## Rb2Mn3S4 (space group Ibam)
r²SCAN+rVV10 results
B/G: 1.72
longitudinal wave velocity: 4.02 km/s
shear-wave speed c$_s$: 2.30 km/s
mean acoustic wave velocity: 2.55 km/s
Θ$_D$: 264 K
glass limit of κ$_{lat}$: 0.58 W m-1 K-1

## LaY2Sb3 (space group P-3m1)
r²SCAN+rVV10 results
ρλ along the worst axis: 92.2 ×10⁻¹⁶ Ω m²

## ScMn2Al10 (space group Cmcm)
r2SCAN results
stiffness coefficient c$_{11}$: 189 GPa
stiffness coefficient c$_{12}$: 42.1 GPa
stiffness coefficient c$_{13}$: 44.6 GPa
stiffness coefficient c$_{22}$: 209 GPa
stiffness coefficient c$_{23}$: 40.1 GPa
stiffness coefficient c$_{33}$: 184 GPa

## Ba3Ca2Au3 (space group Cmcm)
r2SCAN results
DOS at the Fermi level: 0.83 per eV per atom

## tetragonal CaGe$_2$P$_2$ (space group P4$_2$mc)
r2SCAN results
formation enthalpy: -0.49 eV per atom

## tetragonal V$_2$Mn$_2$Ga (space group I4mm)
r2SCAN results
real part of the dielectric constant at a wavelength of 633 nm: 12
imaginary dielectric function ε$_2$(633 nm): 24

## monoclinic C$_6$H$_{11}$NO (space group C2/c)
HSE06 results
calculated band gap: 6.06 eV

## ScRu3Al2 (space group Cmmm)
r2SCAN results
bulk modulus B$_0$: 183 GPa